MVS gives Cr4Zn2CP [P-3m1] a density of states within about 0.2 eV of the Fermi level of 0.914 states/eV per atom and a spin polarisation near the Fermi level of -19.48 %. MACE-MPA-0 (machine-learned potential) predicts that Pb7Se3Te4 [#160] has a volume of 33.1 Å³/atom. SevenNet-l3i5 (machine-learned potential) gives Al5B2N5P2 [#160] (remark: doubtful: it includes the strain energy of another functional's geometry) a formation energy of -0.40 eV/atom. PET-MAD-S 1.6 (machine-learned potential) predicts that CrMo3V8 [#12] (ε_biax = +0.5% in the (100) plane) has an energy relative to the unstrained cell of 0.551 meV/atom and a mean in-plane stress, positive in tension of 1.241 GPa.